Simulation summary

rhombohedral Sn4As3 (R-3m, no. 166), neutral tin self-interstitial, supercell size: 28 atoms by DFT (PBE) → density of states within about 0.4 eV of the Fermi energy 0.344 states/eV per atom
rutile RhO2, fluorine-for-oxygen substitution, 1 out of 16 by optB88-vdW → density of states within about 0.4 eV of the Fermi energy 0.569 states/eV per atom
rhombohedral Ti2ZrHf2N5 (R-3m, no. 166), carbon-for-nitrogen substitution (next to 6 Hf), dopant: C, 5% by SCAN → density of states within about 0.4 eV of the Fermi energy 0.338 states/eV per atom
trigonal Al2Ta3Zr3C4 (P-3m1, no. 164), neutral zirconium monovacancy (6-fold site), supercell size: 36 atoms by DFT (PBEsol) → density of states within about 0.4 eV of the Fermi energy 0.327 states/eV per atom